DFT results

With r2SCAN+rVV10, we obtain for CIn₂Sc₂ [R-3m, No. 166] an electronic DOS in a window of about ±0.2 eV centered on the Fermi energy of 0.440 states/eV per atom.

Calculations on ordered Al₁.₅Ga₀.₅YN₃ [P-6m2, No. 187] with DFT-r2SCAN yield a lowest ω_opt(Γ) (< 0 if imaginary) of -296.9 cm^-1, an average high-frequency dielectric constant of 5.730 and a mean long-wavelength refractive index of 2.394.